First-principles data

1. TaNi₄Ga [C2/m, #12], (100) surface plane, t_film = 8.5 Å: HSE06 work function 4.7 eV
2. Sc₃Zn₂In [P4/mmm, #123], (101) surface plane, t_film = 9.5 Å: PBEsol work function 3.6 eV
3. MgCrO₃ [R-3, #148], (0001) surface plane, t_film = 9.1 Å: r²SCAN work function 6.7 eV
4. Mg6AuGa, (100) film, about 7 Å thick ({110} on the underlying tetragonal axes), with Cd for the outermost Mg: HLE17 work function 4.6 eV